First-principles data

r2SCAN meta-GGA gives Mg0.45Ca0.36Zr0.19 glass (remark: a learned potential made the glass; the alloy has partly unmixed) a harmonic heat capacity (100 K) of 0.409 J/(g K), a harmonic heat capacity (150 K) of 0.492 J/(g K), a harmonic heat capacity (200 K) of 0.529 J/(g K), a harmonic heat capacity (250 K) of 0.547 J/(g K), a harmonic heat capacity (300 K) of 0.558 J/(g K) and a harmonic heat capacity (400 K) of 0.569 J/(g K).
r²SCAN+rVV10 gives amorphous Ga0.08Si0.29Te0.63 (remark: a learned potential made the glass) a harmonic heat capacity (100 K) of 0.175 J/(g K), a harmonic heat capacity (150 K) of 0.208 J/(g K), a harmonic heat capacity (200 K) of 0.227 J/(g K), a harmonic heat capacity (250 K) of 0.238 J/(g K), a harmonic heat capacity (300 K) of 0.245 J/(g K) and a harmonic heat capacity (400 K) of 0.253 J/(g K).
r²SCAN with HSE06's shift predicts that amorphous Zn0.53Si0.2Sn0.19Ga0.08O1.43 (remark: a learned potential made the glass) has a refractive index at 633 nm of 1.884.
r2SCAN meta-GGA predicts that amorphous Si0.38Y0.33Sr0.2Ti0.09O1.64 (remark: a learned potential made the glass) has a formation energy of -3.349 eV/atom.
r²SCAN+rVV10 gives amorphous Ti85Bi15 oxide (remark: a learned potential made the glass) a harmonic heat capacity (100 K) of 0.204 J/(g K), a harmonic heat capacity (150 K) of 0.320 J/(g K), a harmonic heat capacity (200 K) of 0.411 J/(g K), a harmonic heat capacity (250 K) of 0.480 J/(g K), a harmonic heat capacity (300 K) of 0.530 J/(g K) and a harmonic heat capacity (400 K) of 0.595 J/(g K).
r²SCAN+rVV10 predicts that amorphous Hf0.4Y0.28Ta0.27La0.05O1.97 (remark: a learned potential made the glass) has an electronic dielectric constant of 4.31 and a static dielectric constant of 20.9.
r²SCAN+rVV10 gives amorphous In74Hf26 oxide (remark: a learned potential made the glass) a density of 7.63 g/cm³.
r²SCAN+rVV10 gives amorphous Si35Ti7Te58 oxide (remark: a learned potential made the glass; this method failed its lab check; its conductivities tend to be low) a Allen-Feldman thermal conductivity (100 K) of 0.322 W/(m K), a Allen-Feldman thermal conductivity (150 K) of 0.416 W/(m K), a Allen-Feldman thermal conductivity (200 K) of 0.479 W/(m K), a Allen-Feldman thermal conductivity (250 K) of 0.524 W/(m K), a Allen-Feldman thermal conductivity (400 K) of 0.602 W/(m K) and a Allen-Feldman thermal conductivity (500 K) of 0.629 W/(m K).
r²SCAN+rVV10 predicts that amorphous Si0.09C0.84O0.07 (mass density 2.307 g cm⁻³) (remark: a learned potential made the glass) has a harmonic heat capacity (100 K) of 0.161 J/(g K), a harmonic heat capacity (150 K) of 0.315 J/(g K), a harmonic heat capacity (200 K) of 0.476 J/(g K), a harmonic heat capacity (250 K) of 0.630 J/(g K), a harmonic heat capacity (300 K) of 0.772 J/(g K) and a harmonic heat capacity (400 K) of 1.01 J/(g K).
r²SCAN+rVV10 gives amorphous Zn0.58Sn0.3Ga0.12O1.36 (remark: a learned potential made the glass) a harmonic heat capacity (100 K) of 0.201 J/(g K), a harmonic heat capacity (150 K) of 0.289 J/(g K), a harmonic heat capacity (200 K) of 0.357 J/(g K), a harmonic heat capacity (250 K) of 0.407 J/(g K), a harmonic heat capacity (300 K) of 0.443 J/(g K) and a harmonic heat capacity (400 K) of 0.488 J/(g K).
r2SCAN meta-GGA predicts that Co0.49Ni0.27Hf0.16Ta0.08 glass (remark: a learned potential made the glass) has a harmonic heat capacity (500 K) of 0.277 J/(g K) and a harmonic heat capacity (600 K) of 0.279 J/(g K).
r²SCAN+rVV10 predicts that amorphous Si0.21Te0.49Se0.3 (remark: a learned potential made the glass) has a harmonic heat capacity (500 K) of 0.263 J/(g K) and a harmonic heat capacity (600 K) of 0.265 J/(g K).